[r2SCAN+rVV10] (B, H) co-doped anatase TiO2 (1 B_Ti + 1 H_i in 16 f.u.), relaxed to zero stress, lowest-energy configuration sampled (remark: this method missed its lab check; the rutile cell can't hold a distortion that may lower it; these methods wrongly put other TiO2 phases below rutile): energy relative to the rutile phase = 19.3 meV per formula unit